perovskite KVF3, neutral vacancy on the F sublattice, 40-atom host supercell by r2SCAN+rVV10 (remark: not the ground state) -> calculated widest gap near the Fermi level 0.773 eV, calculated gap between filled and empty levels 0.773 eV
Pt3S2Se2Te2 [P3m1], neutral Te on the Pt site (next to 3 S and 3 Se), supercell size: 36 atoms, reference: pure elements by rVV10 -> formation energy 1.32 eV
MgCu2 [P63/mmc], (10-10) face, 4.3 Å thin film by HISS (remark: doubtful: it includes the strain energy of another functional's geometry) -> surface energy 1.16 J/m²
Sc3Ga [P63/mmc] by MS0 -> density of states within about 0.2 eV of the Fermi level 1.589 states/eV per atom
W2MoSe2Te4 [P-6m2], neutral W-on-Te antisite (site 2 of 2), 36-atom cell, from the pure elements by hybrid DFT (HSE06) (remark: doubtful: it includes the strain energy of another functional's geometry) -> formation energy 5.11 eV
ZrPtGa [P-62c], Y substituting for Zr, 1 in 12 by r2SCAN+SOC -> density of states within about 0.4 eV of the Fermi level 0.353 states/eV per atom
PuAl4 [Imma], (100) surface, 8.8 Å film by DFT (LDA) (remark: not the ground state) -> density of states within about 0.2 eV of the Fermi level 1.867 states/eV per atom, spin polarisation near the Fermi level 68.53 %, largest spin moment on one atom 5.067 μB
CuMnBiSe3 [P21/m], (010) face, 7.8 Å thin film by hybrid DFT (HSE06) (remark: not the ground state) -> net magnetic moment 0.83 μB per atom
Mg4Pt3 [R-3m], (0001) surface, 14.1 Å film by PET-OMAD-S (machine-learned potential) -> surface energy 0.93 J/m²
YCoC [P42/mmc], O substituting for C, substitution level 1/8 by DFT (r2SCAN) -> lattice constant a 3.633 Å, lattice constant c 6.857 Å, mean distance from the doped site to its 2 nearest neighbours 1.890 Å, change in volume per atom -0.844 %
Lu2Cu2Co2AsP3 [C2] by SOGGA (remark: doubtful: it includes the strain energy of another functional's geometry) -> formation energy -0.79 eV per atom
LiNbSO [C2/m] by DFT (r2SCAN) -> mean distance from O to its 6 nearest neighbours 2.317 Å, mean distance from S to its 6 nearest neighbours 2.460 Å
SrGeF6 [Fm-3m], (110) face, 5.9 Å thin film by r2SCAN+SOC -> electron affinity 2.45 eV
Zr2IrPtSi2 [Pmn21] by optB88-vdW -> calculated band gap 0.00 eV
Cs2KRbTe6 [Cm] by optPBE-vdW -> volume 43.6 Å³ per atom
NbPo2H [R3m], isolated sheet, 1L by rVV10 -> formation energy -0.11 eV per atom
Au6Ag5Cu [Immm] by EAM (force field) (remark: without LO-TO splitting) -> highest zone-center phonon frequency 165 cm⁻¹
LuSb2O4Cl [P4/mmm], S substituting for O, substitution level 1/16 by HISS (remark: doubtful: the cells may differ in a second way, such as a distortion that only some of them made, so their differences needn't come from the stated change) -> calculated widest gap near the Fermi level 3.722 eV, calculated gap between filled and empty levels 3.722 eV
KAgInCl6 [C2], (100) surface, 6.9 Å film by DFT (PBEsol) -> surface energy 0.13 J/m²
WVS3Se [P3m1], Sb substituting for S (site 1 of 6), 1 in 18 by r2SCAN+D3(BJ) -> density of states within about 0.4 eV of the Fermi level 0.297 states/eV per atom, spin polarisation near the Fermi level -35.80 %, net spin moment of the cell 6.562 μB, largest spin moment on one atom 0.988 μB
ordered PtS0.75Se1.25, neutral vacancy on the Se sublattice (site 3 of 5) in a sheet, supercell size: 36 atoms, reference: pure elements by PET-OMAD-S (machine-learned potential) -> formation energy 1.89 eV
VCo2Ga3 [P4/mmm], Hg substituting for Ga (13-fold site), substitution level 1/12 by SOGGA (remark: doubtful: it includes the strain energy of another functional's geometry) -> substitution energy 1.42 eV
2H-MoS2 [P63/mmc], Ga substituting for Mo, 1 in 8 by MGGAC -> calculated widest gap near the Fermi level 0.535 eV, calculated gap between filled and empty levels 0.000 eV
Mg3RhCu2, (110) film, about 9 Å thick, with In for the outermost Mg by DFT (PBEsol) (remark: doubtful) -> density of states within about 0.2 eV of the Fermi level 0.371 states/eV per atom